formula & system & theory & remark & result \\
\hline
Si–N bond cleavage in the silicon oxynitride cluster model Si(OSiH$_3$)(NH$_2$)$_2$-NHSiH$_3$ by H$_2$PO$_4$⁻ in aqueous solution & 3 additional explicit H₂O, etchant at 1 mol L⁻¹, associative reaction path & PBE0-D3(BJ)/SMD//B3LYP-D4 & this method missed its lab check & Gibbs energy of the reactant complex relative to the separated reactants (25 °C) 5.8 kJ/mol; Gibbs energy of the first transition state relative to the separated reactants (Si-O forms, 25 °C) 28.3 kJ/mol; Gibbs energy of the first intermediate relative to the separated reactants (adduct, 25 °C) -25.7 kJ/mol; Gibbs energy of the second transition state relative to the separated reactants (H transfer, 25 °C) -3.8 kJ/mol; Gibbs energy of the second intermediate relative to the separated reactants (adduct, 25 °C) -12.0 kJ/mol; Gibbs energy of the third transition state relative to the separated reactants (Si-N breaks, 25 °C) 8.9 kJ/mol \\
reaction of Zn(OH)(H$_2$O)$_2$-OGa(OH)$_2$(H$_2$O) with H2C2O4 in water breaking the Zn-O bond (cluster model of an In, Ga, Zn or Sn oxide such as IGZO or ITO) & 3 additional explicit water molecules, 1 M etchant, pathway in which the metal first binds the incoming group & ωB97M-V/C-PCM//B3LYP-D4 & this method missed its lab check; includes the metal's uptake of water; the metal may hold too few waters; forms with a further bridge, which can be much lower, were left out & Gibbs energy of the reactant complex relative to the separated reactants (25 °C) -67.4 kJ/mol; Gibbs energy of the first intermediate relative to the separated reactants (with the bond whole and a new group other than water on the metal, 25 °C) -78.1 kJ/mol; Gibbs energy of the third transition state relative to the separated reactants (Zn-O breaks, 25 °C) -42.4 kJ/mol \\
aqueous cleavage of the Ge-Ge bond of Ge(OH)2-Ge on an edge of a ten-atom cage cut from germanium and capped with H, as on a (100) face (a cluster model of germanium) by water & 3 additional explicit water molecules, pure water, direct pathway without an adduct & PBE0-D3(BJ)/SMD//B3LYP-D4 & this method missed its lab check & Gibbs energy of the reactant complex relative to the separated reactants (25 °C) 3.6 kJ/mol; Gibbs energy of the intermediate relative to the separated reactants (with the bond broken and a new group on the center, 25 °C) 118.1 kJ/mol; Gibbs energy of the second transition state relative to the separated reactants (H transfer, 25 °C) 118.9 kJ/mol; Gibbs energy of the product complex relative to the separated reactants (25 °C) 33.0 kJ/mol \\
reaction in water of the HF$_2$⁻ anion with the silicon nitride model compound SiF$_3$-NHSi(NH$_2$)$_3$ to break the Si–N bond & 3 additional explicit H₂O, etchant at 1 mol L⁻¹, associative reaction path & r2SCAN-D4/SMD//B3LYP-D4 & this method missed its lab check & Gibbs energy of the reactant complex relative to the separated reactants (25 °C) 13.1 kJ/mol; Gibbs energy of the first transition state relative to the separated reactants (Si-F forms, 25 °C) 25.2 kJ/mol; Gibbs energy of the first intermediate relative to the separated reactants (adduct, 25 °C) -50.4 kJ/mol; Gibbs energy of the second transition state relative to the separated reactants (Si-F forms, 25 °C) -17.2 kJ/mol; Gibbs energy of the second intermediate relative to the separated reactants (adduct, 25 °C) -51.6 kJ/mol; Gibbs energy of the third transition state relative to the separated reactants (H transfer, 25 °C) -38.5 kJ/mol \\
the aqueous cleavage of the Si-N bond of Si(OH)3-NH2 (a cluster model of silicon nitride) by OH⁻ & 6 further explicit waters, etchant at 1 mol/L, associative path & ωB97M-V/C-PCM//B3LYP-D4 & this method missed its lab check & Gibbs energy of the reactant complex relative to the separated reactants (25 °C) -14.3 kJ/mol; Gibbs energy of the first transition state relative to the separated reactants (Si-O forms and 2 H transfers, 25 °C) 42.2 kJ/mol; Gibbs energy of the intermediate relative to the separated reactants (adduct, 25 °C) -0.1 kJ/mol; Gibbs energy of the second transition state relative to the separated reactants (Si-N breaks, 25 °C) -0.6 kJ/mol; Gibbs energy of the product complex relative to the separated reactants (25 °C) -56.9 kJ/mol \\
cleavage of the Si-N bond in Si(NHSiH$_3$)$_2$(NH$_2$)-NHSiH$_3$ (Si3N4 cluster model) by aqueous F⁻ in the presence of NH$_4$⁺ & 3 additional explicit water molecules, 1 M preassociated etchant, associative pathway & LC-ωPBE-D3(BJ)/SMD//B3LYP-D4 & this method missed its lab check & Gibbs energy of the reactant complex relative to the separated reactants (25 °C) 28.6 kJ/mol; Gibbs energy of the first transition state relative to the separated reactants (Si-F forms, 25 °C) 50.2 kJ/mol; Gibbs energy of the first intermediate relative to the separated reactants (adduct, 25 °C) -5.9 kJ/mol; Gibbs energy of the second intermediate relative to the separated reactants (adduct, 25 °C) 40.0 kJ/mol; Gibbs energy of the third transition state relative to the separated reactants (H transfer, 25 °C) 48.1 kJ/mol; Gibbs energy of the third intermediate relative to the separated reactants (adduct, 25 °C) 24.6 kJ/mol \\
the aqueous cleavage of the Si-H bond of SiH(SiH3)2-H (a cluster model of silicon) by HF & 4 further explicit waters, etchant at 1 mol/L, associative path & ωB97M-V/C-PCM//B3LYP-D4 & this method missed its lab check & Gibbs energy of the reactant complex relative to the separated reactants (25 °C) 38.4 kJ/mol; Gibbs energy of the intermediate relative to the separated reactants (adduct, 25 °C) 93.2 kJ/mol; Gibbs energy of the second transition state relative to the separated reactants (Si-H breaks and 2 H transfers, 25 °C) 96.3 kJ/mol; Gibbs energy of the product complex relative to the separated reactants (25 °C) -27.6 kJ/mol \\
aqueous In-N scission with OH⁻ as the etching species (In(NH$_2$)$_2$(NH$_3$)-NHIn(NH$_2$)$_2$(NH$_3$) cluster for InN) & hydrolysis in 1 M etchant with 3 extra explicit solvent waters & ωB97M-V/SMD//B3LYP-D4 & this method missed its lab check; includes the metal's uptake of water; the metal may hold too few waters; forms with a further bridge, which can be much lower, were left out & Gibbs energy of the reactant complex relative to the separated reactants (25 °C) -116.9 kJ/mol; Gibbs energy of the transition state relative to the separated reactants (In-N breaks, 25 °C) -72.5 kJ/mol; Gibbs energy of the product complex relative to the separated reactants (25 °C) -101.8 kJ/mol \\
the aqueous cleavage of the Mo-O bond of MoO2(OH)-OMoO2OH (a cluster model of MoO3) by OH⁻ & 6 further explicit waters, etchant at 1 mol/L, hydrolysis & PBE0-D3(BJ)/SMD//B3LYP-D4 & this method missed its lab check; includes the metal's uptake of water; the metal may hold too few waters; forms with a further bridge, which can be much lower, were left out & Gibbs energy of the reactant complex relative to the separated reactants (25 °C) -96.3 kJ/mol; Gibbs energy of the transition state relative to the separated reactants (Mo-O breaks, 25 °C) -74.4 kJ/mol; Gibbs energy of the product complex relative to the separated reactants (25 °C) -98.0 kJ/mol \\
HF-induced Si–O bond scission in Si(CH$_3$)F$_2$–OSiH$_3$ (low-k OSG cluster model) in water & 3 additional explicit H₂O, etchant at 1 mol L⁻¹, associative reaction path & r2SCAN-D4/SMD//B3LYP-D4 & this method missed its lab check & Gibbs energy of the reactant complex relative to the separated reactants (25 °C) 31.8 kJ/mol; Gibbs energy of the first transition state relative to the separated reactants (Si-F forms and 2 H transfers, 25 °C) 47.3 kJ/mol; Gibbs energy of the first intermediate relative to the separated reactants (adduct, 25 °C) 35.3 kJ/mol; Gibbs energy of the second transition state relative to the separated reactants (H transfer, 25 °C) 45.0 kJ/mol; Gibbs energy of the second intermediate relative to the separated reactants (adduct, 25 °C) 45.9 kJ/mol; Gibbs energy of the third transition state relative to the separated reactants (Si-O breaks, 25 °C) 48.7 kJ/mol \\
aqueous oxidation of the Ge-Ge bond of GeH3-GeH3 (a cluster model of germanium) by H2O2 with HF & 3 additional explicit water molecules, 1 M preassociated etchant, single-step oxidation & LC-ωPBE-D3(BJ)/SMD//B3LYP-D4 & this method missed its lab check & Gibbs energy of the reactant complex relative to the separated reactants (25 °C) 22.2 kJ/mol; Gibbs energy of the transition state relative to the separated reactants (2 Ge-O bonds form, Ge-Ge breaks, O-O breaks and H transfer, 25 °C) 196.6 kJ/mol; Gibbs energy of the product complex relative to the separated reactants (25 °C) -339.8 kJ/mol \\
F⁻-induced Ti–O bond scission in the TiO$_2$ model cluster Ti(OH)$_3$-OTi(OH)$_3$ in water & 4 additional explicit water molecules, 1 M etchant, pathway in which the metal first binds the incoming group & r2SCAN-D4/SMD//B3LYP-D4 & this method missed its lab check; includes the metal's uptake of water; the metal may hold too few waters; forms with a further bridge, which can be much lower, were left out & Gibbs energy of the reactant complex relative to the separated reactants (25 °C) -10.3 kJ/mol; Gibbs energy of the first transition state relative to the separated reactants (Ti-F forms, 25 °C) -1.8 kJ/mol; Gibbs energy of the intermediate relative to the separated reactants (with the bond whole and a new group other than water on the metal, 25 °C) -23.8 kJ/mol; Gibbs energy of the second transition state relative to the separated reactants (Ti-O breaks, 25 °C) 15.8 kJ/mol; Gibbs energy of the product complex relative to the separated reactants (25 °C) -2.6 kJ/mol \\